Simulation summary

vdW-DF2 predicts that bis(bis(trimethylsilyl)amido)tin adsorbed on bare Cu(111) (0.67 intact molecules per nm²) has a shortest bond length between an Sn atom of the adsorbate and an Cu atom of the surface of 2.85 angstrom.